First-principles data

* Cs2NiF6 (cesium hexafluoronickelate(IV)) in No. 225, (110) face, t_film = 9.4 Å: DFT-PBE (remark: doubtful: it includes the strain energy of another functional's geometry) surface formation energy 0.19 J/m²
* Ru2B3 in No. 194, (10-10) face, t_film = 10.0 Å: PET-MAD-S 1.6 (machine-learned potential) surface formation energy 2.85 J/m²
* HfSe2 (hafnium diselenide) in No. 14, (001) face, t_film = 16.2 Å: DFT-PBE (remark: doubtful: it includes the strain energy of another functional's geometry) surface formation energy 0.60 J/m²
* Al3Ga3As2PSb3 in No. 157, (10-10) face, t_film = 6.3 Å: PET-OMat-S (machine-learned potential) surface formation energy 0.49 J/m²
* tetragonal germanium arsenide, (100) face, t_film = 9.3 Å: AM05 (remark: doubtful: it includes the strain energy of another functional's geometry) surface formation energy 0.62 J/m²
* WMoN2 in P3m1, (11-20) surface, 7.3 Å film: DFT-PBEsol (remark: doubtful: it includes the strain energy of another functional's geometry) surface formation energy 1.65 J/m²
* tetragonal YC2 in I4/mmm, (100) surface, 3.6 Å film: PET-OMat-S (machine-learned potential) surface formation energy 1.06 J/m²
* orthorhombic zinc monoarsenide, (001) face, t_film = 7.6 Å: DFT-r2SCAN (remark: doubtful: it includes the strain energy of another functional's geometry) surface formation energy 0.49 J/m²